{"compound": "Pd₆RhCr", "space_group": "P4/mmm", "system": "(110) plane strained biaxially by -1%", "method": "PBEsol+DMFT", "calculated energy gap [eV]": 0.0}
{"compound": "AlCo₂Nb₂", "space_group": "Immm", "method": "hybrid DFT (HSE06)", "remark": "doubtful: the reference from which the result counts may be unsound", "formation energy [eV per atom]": 0.0}
{"compound": "CaMgCo2Si2", "space_group": "P-3m1", "system": "at 6 GPa", "method": "SCAN+rVV10", "max. atomic spin moment m_s [μ_B]": 0.614}
{"compound": "delafossite LaCuO2", "space_group": "R-3m", "system": "+1.6% biaxial strain in the (10-10) plane", "method": "hybrid DFT (HSE06)", "calculated minimum direct band gap [eV]": 4.005, "strain energy [meV per atom]": 5.535, "average in-plane stress (tensile positive) [GPa]": 3.020}